Calculated properties

compound  symmetry  case  theory  remark  result
hydroxylated (001)-oriented monoclinic HfO₂ surface with 7.6 × 10¹⁴ bridging OH/cm²  -  band of the bend of OH bonded to three Hf (mixed with the bend of OH bonded to two Hf; the lower in wavenumber of 2 such; one mode per cell) at the reacting site before the step O-H* + O-HfCl3* → (O)2HfCl2* + HCl (earlier: HfCl4 binds at O-H and loses Cl as HCl; one surface proton had also moved), simulation cell of 1.1 nm²  DFT (PBEsol)  not checked against measurements; less sure, as it couples to atoms that were held  IR intensity per cell with the field normal to the surface 0.2 km/mol
ZnO  -  Al_{Zn}–Li_{Zn} pair, charge 0, Cs symmetry, local vibrational mode: the 8th highest of 10, in a phonon gap  DFT (r2SCAN)  -  fraction of the mode's kinetic energy on one O atom 1.76 Å from the defect Al atom 0.33; fraction of the mode's kinetic energy on one O atom 1.94 Å from the defect Li atom 0.13; proportion of the vibrational mode's kinetic energy carried by an O neighbour 1.80 Å away from the Al of the defect (greater share of 2 such neighbours) 0.07; mode kinetic energy fraction on the defect Li 0.07; fraction of the mode's kinetic energy on one O atom 1.79 Å from the defect Al atom 0.05; mode kinetic energy fraction on the defect Al 0.04
amorphous oxide with a metal composition of In:Ga:Zn = 4:2:3  -  In atom (with a share of the trapped electrons; neighbours O at 2.13, 2.20, 2.20 and 2.52 Å; nearest metal In at 2.96 Å; 4.1 Å from the defect) at an O vacancy holding one H (charge -1; as H on metal; the missing O was bonded to 1 In, 1 Ga and 1 Zn; nearest metals Ga at 1.8 Å, Zn at 2.5 Å, In at 2.6 Å, Zn at 3.0 Å and In at 3.5 Å)  DFT (r2SCAN)  such values missed their lab check, which had only other elements; a learned potential made the glass; it may ionize in a larger cell; metals trap two of the electrons, and in HSE06 such forms are almost never as stable as charge +1  indium-115 quadrupolar coupling C_Q -203 MHz; ηQ 0.57
gas-phase abstraction by NH₂ from Cu(N,N'-dimethylacetamidinate), giving Cu(CH₃NC(CH₂)NCH₃) + NH₃  -  Me-amd: N,N'-dimethylacetamidinate  CCSD(T)//ωB97X-D3(BJ)  the same calculation in ωB97M-V missed its lab check on transition metals' reaction enthalpies  enthalpy change from reactants to products at 298 K -43.7 kJ mol⁻¹
tetragonal TiSrO₃  -  Tc_{Ti}, net magnetization 1 μB (q = +2), 2 μB (q = +1)  HISS  depends on the cell's size; may include a distortion of the host itself; such barriers missed their lab check, and real ones can be far lower  Marcus barrier for electron capture in charge state +2 0.53 eV; ΔEb for h⁺ capture (Marcus), initial charge state +1 0.07 eV
ZrN  Fm-3m  free-standing 0.45 nm diameter [100] nanowire, 6 atoms per repeat, as Zr3N3, 300 K, current along the wire  PBEsol on rescaled r2SCAN geometries  not checked against measurements; run without spin, though it may be magnetic  G_ball 1.44 G₀; G_ballistic/A 0.720 ×10¹⁵ S/m²; per-area ballistic conductance ratio (G/A)/(G/A)_bulk 0.680; σ/σ_bulk in the constant relaxation time approximation with τ = τ_bulk 0.345
IrSi  Pnma, #62  Pt_{Si}, chemical potentials bounded by the elemental phases or spontaneous vacancy formation, competing compounds not considered  DFT (r2SCAN)  not checked against measurements  heat of solution of bulk platinum at the Ir-rich limit 1.54 eV; heat of solution of bulk platinum at the Si-rich limit 3.00 eV
NiSi₂  Fm3̄m, #225  vacancy-mediated migration of Ag, replacing silicon, with a silicon-site vacancy as its partner  optB86b-vdW on r2SCAN geometries  not checked against measurements; an upper bound; activation energies built on it missed their lab check  activation energy for migration in three dimensions 1.11 eV; maximum saddle-point energy of the dopant-moving jumps, with the lowest dopant–vacancy pair as zero 0.95 eV